First-principles data

| Formula | System | Functional | Remark | Result |
|---|---|---|---|---|
| gaseous SiF3(acac) | name: (acetylacetonato)trifluorosilane | G0W0@ωB97X-D3(BJ)//ωB97X-D3(BJ) | not checked against measurements | binding energy of occupied level 26 (counted from the highest, with levels of like energy grouped) 33.6 eV; binding energy of occupied level 27 (counted from the highest, with levels of like energy grouped) 35.6 eV; binding energy of occupied level 28 (counted from the highest, with levels of like energy grouped) 36.8 eV |
| gaseous BMe2(hfac) | name: (hexafluoroacetylacetonato)dimethylborane | G0W0@ωB97X-D3(BJ)//ωB97X-D3(BJ) | not checked against measurements | binding energy of occupied level 26 (counted from the highest, with levels of like energy grouped) 25.4 eV; binding energy of occupied level 27 (counted from the highest, with levels of like energy grouped) 26.5 eV; binding energy of occupied level 28 (counted from the highest, with levels of like energy grouped) 33.6 eV; binding energy of occupied level 29 (counted from the highest, with levels of like energy grouped) 34.3 eV; binding energy of occupied level 30 (counted from the highest, with levels of like energy grouped) 38.8 eV |